{"formula": "In4P3As", "sg": "Cm", "case": "+1% biaxial strain in the (010) plane, other dimensions held", "xc": "PBEsol", "E_strain [meV per atom]": 2.368, "half-trace of the in-plane stress tensor (compression negative) [GPa]": 1.451}
{"formula": "SrZrO₃", "sg": "Imma, #74", "case": "-2.4% biaxial strain in the (001) plane", "xc": "PBE", "E_strain [meV per atom]": 14.81, "half-trace of the in-plane stress tensor (compression negative) [GPa]": -7.078}
{"formula": "InAlGa₂N₃P", "sg": "Pm, #6", "case": "-3% biaxial strain in the (001) plane", "xc": "PBE", "E_strain [meV per atom]": 21.65, "half-trace of the in-plane stress tensor (compression negative) [GPa]": -8.064}
{"formula": "HfSe₂", "case": "nanosheet, +2.4% uniaxial strain in its plane, at right angles to a shortest lattice vector, other dimensions held", "xc": "PBE", "E_strain [meV per atom]": 5.217, "uniaxial stress (tension positive) [N/m]": 1.662}
{"formula": "Li3N", "sg": "P6/mmm", "case": "+2% biaxial strain in the (0001) plane, other dimensions held", "xc": "PBE", "E_strain [meV per atom]": 3.989, "half-trace of the in-plane stress tensor (compression negative) [GPa]": 2.756}
{"formula": "wurtzite CdTe", "sg": "P63mc", "case": "+1.5% uniaxial strain along [1-100], other dimensions held", "xc": "PBEsol", "E_strain [meV per atom]": 1.265, "uniaxial normal stress (compression negative) [GPa]": 0.914}
{"formula": "ZrN", "sg": "P6₃/mmc, #194", "case": "-0.8% biaxial strain in the (0001) plane", "xc": "PET-OMAD-S (machine-learned potential)", "E_strain [meV per atom]": 2.362, "half-trace of the in-plane stress tensor (compression negative) [GPa]": -4.098}
{"formula": "GeSi₂O₆", "sg": "C222, #21", "case": "+2.4% biaxial strain in the (001) plane, other dimensions held", "xc": "PBE", "E_strain [meV per atom]": 12.27, "half-trace of the in-plane stress tensor (compression negative) [GPa]": 5.342}
{"formula": "W₃Mo₂", "sg": "Fmmm, #69", "case": "-3.6% biaxial strain in the (100) plane, other dimensions held", "xc": "PET-OMAD-S (machine-learned potential)", "E_strain [meV per atom]": 87.62, "half-trace of the in-plane stress tensor (compression negative) [GPa]": -27.35}
{"formula": "BaSrF₄", "sg": "P4/mmm, #123", "case": "+1% biaxial strain in the (100) plane", "xc": "PBE+D3(BJ)", "E_strain [meV per atom]": 0.985, "half-trace of the in-plane stress tensor (compression negative) [GPa]": 0.930}
{"formula": "TaN", "sg": "I4₁md, #109", "case": "-1% biaxial strain in the (110) plane", "xc": "PBE", "E_strain [meV per atom]": 5.123, "half-trace of the in-plane stress tensor (compression negative) [GPa]": -7.670}
{"formula": "Sr₂HfTiO₆", "sg": "Fm-3m, #225", "case": "-1.2% uniaxial strain along [001]", "xc": "PBE", "E_strain [meV per atom]": 1.858, "uniaxial normal stress (compression negative) [GPa]": -3.637}